We ran r2SCAN+rVV10 on a two-quintuple-layer α-In2Se3 slab (tetrahedral sides away from the van der Waals gap) during interlayer slip from AbBcA-BaCcB to AbBcA-CbAaC (biaxially strained by +2%, stacking written from the bottom layer up, anion sites capitalized) (remark: not checked against measurements) and found that its 2D elastic constant C11 of one layer is 66.6 N/m and its 2D elastic constant C12 of one layer is 24.5 N/m. When AP-stacked bilayer ZrSe2 along the sliding path from AbC AcB to AbC BaC (biaxially strained by +2%, stacking written from the bottom layer up, anion sites capitalized) is calculated with LDA (remark: not checked against measurements), the 2D elastic constant C11 of one layer is 62.2 N/m and the 2D elastic constant C12 of one layer is 9.4 N/m. When an antiparallel bilayer of SnS2 sliding from AbC AcB to AbC BaC stacking (at +4% biaxial strain, sites lettered from the bottom, anions in capitals) is calculated with LDA (remark: not checked against measurements), the 2D elastic constant C11 of one layer is 54.3 N/m and the 2D elastic constant C12 of one layer is 10.2 N/m. We ran r2SCAN+rVV10 on parallel two-layer InSe with the top layer sliding from BccB to CaaC over an AbbA bottom layer (registry given bottom first, anions in caps) (remark: not checked against measurements) and found that its 2D elastic constant C11 of one layer is 59.9 N/m and its 2D elastic constant C12 of one layer is 17.5 N/m.